DFT (LDA) run on Na6Cl5I (Cmmm), +1.5% biaxial strain in the (001) plane finished: me* = 0.36 m_e
DFT (PBE) run on Cu7Mn3Sb3 (P6_3/m) finished: V/N = 15.1 Å^3/atom
HSE06+D3(BJ) run on alpha-KHF2 (I4/mcm) finished: computed bandgap = 9.38 eV
DFT (PBE) run on MoS3, freestanding sheet (remark: doubtful: the cell may not be fully relaxed) finished: lattice parameter b = 6.674 Å, thickness between the outermost atoms = 7.029 Å